According to LDA, Sb1 Se4 V1 (P-6m2, No. 187) (ε_biax = +2% in the (0001) plane, all other strains zero) has a D(E) averaged from about 0.2 eV below to about 0.2 eV above EF of 0.501 states/eV per atom, a spin polarisation of the electronic states near the Fermi level of -21.88 % and a maximum atom-resolved spin moment of 1.198 μB.
At the PBEsol level, Cu4 O2 S1 Se1 (P2, No. 3) (ε_biax = -2.25% in the (001) plane, all other strains zero) shows a D(E) averaged from about 0.2 eV below to about 0.2 eV above EF of 0.418 states/eV per atom and an E_strain of 10.61 meV per atom.
According to PBEsol, WPb2 (P6222) has a D(E) averaged from about 0.2 eV below to about 0.2 eV above EF of 0.696 states/eV per atom.
At the r2SCAN level, Ge2Cd2SeTe3 (Pmmm) (remark: doubtful) shows a D(E) averaged from about 0.2 eV below to about 0.2 eV above EF of 0.140 states/eV per atom.
According to RPBE, Ge1 Pd2 Si1 (P2_1/m, No. 11) (uniaxial strain ε = +2.25% along [010]) has a D(E) averaged from about 0.2 eV below to about 0.2 eV above EF of 0.272 states/eV per atom.
At the PBE level, C1 Mo1 Ti1 (P3m1, No. 156) (under uniaxial strain of +1% in the [0001] direction, other dimensions fixed) shows a D(E) averaged from about 0.2 eV below to about 0.2 eV above EF of 0.599 states/eV per atom, an average Fermi velocity of 1.939 10⁵ m/s, an E_strain of 1.338 meV per atom and a uniaxial stress (tension positive) of 3.819 GPa.
According to PBEsol, Cr1 F5 Ga1 (Immm, No. 71) (biaxially strained by +1.5% in the (010) plane) has a D(E) averaged from about 0.2 eV below to about 0.2 eV above EF of 0.187 states/eV per atom, a spin polarisation of the electronic states near the Fermi level of 100 %, a maximum atom-resolved spin moment of 3.676 μB and a mean in-plane stress (negative in compression) of 4.118 GPa.
According to PBEsol, Ga2 Th1 (P6/mmm, No. 191) (biaxially strained by +0.75% in the (0001) plane) has a D(E) averaged from about 0.2 eV below to about 0.2 eV above EF of 0.229 states/eV per atom, an average Fermi velocity of 4.292 10⁵ m/s, an E_strain of 1.330 meV per atom and a mean in-plane stress (negative in compression) of 1.326 GPa.
At the PBE level, L10 TiGa shows a D(E) averaged from about 0.2 eV below to about 0.2 eV above EF of 0.730 states/eV per atom, an average Fermi velocity of 4.148 10⁵ m/s, a polarization-averaged intraband plasma energy of 4.856 eV, a basal-plane Drude plasma energy ħω_p of 5.149 eV, an intraband plasma frequency ωp (E ∥ c) of 4.210 eV and a (ρλ)_avg over directions of 9.643 10⁻¹⁶ Ω m².
At the vdW-DF level, Fe2 O1 Se1 (R-3m, No. 166) (remark: not the ground state) shows a D(E) averaged from about 0.2 eV below to about 0.2 eV above EF of 0.814 states/eV per atom, an average Fermi velocity of 1.959 10⁵ m/s, a spin polarisation of the electronic states near the Fermi level of -40.69 % and a maximum atom-resolved spin moment of 3.366 μB.
At the r2SCAN level, Br1 F6 Rb2 Te1 (Fm-3m, No. 225) shows a D(E) averaged from about 0.2 eV below to about 0.2 eV above EF of 0.388 states/eV per atom.
At the r2SCAN+rVV10 level, CdI2-type FeBr2 (under uniaxial strain of +2% in the [11-20] direction, other dimensions fixed) shows a D(E) averaged from about 0.2 eV below to about 0.2 eV above EF of 0.853 states/eV per atom, an average Fermi velocity of 1.501 10⁵ m/s, a spin polarisation of the electronic states near the Fermi level of -100 % and a maximum atom-resolved spin moment of 3.582 μB. Experiment gives unstrained FeBr2 (hexagonal, P-3m1) an ordered moment of 4.4 μB (for Fe, neutron diffraction).
At the r2SCAN+SOC level, Mo2P3F3 (Cmmm) (at 1.5 GPa) shows a D(E) averaged from about 0.2 eV below to about 0.2 eV above EF of 0.385 states/eV per atom.
According to rSCAN, Cu1 O1 (P4_2/mmc, No. 131) (biaxially strained by +1.6% in the (001) plane) has a D(E) averaged from about 0.2 eV below to about 0.2 eV above EF of 0.521 states/eV per atom and an average Fermi velocity of 3.151 10⁵ m/s.
At the PBE level, an atomically thin sheet of Nb1 S4 W1 (at the lattice parameters of NbWSe4) shows a D(E) averaged from about 0.2 eV below to about 0.2 eV above EF of 0.376 states/eV per atom.
According to vdW-DF, Au1 Co1 Si4 (R-3m, No. 166) has a D(E) averaged from about 0.2 eV below to about 0.2 eV above EF of 0.345 states/eV per atom.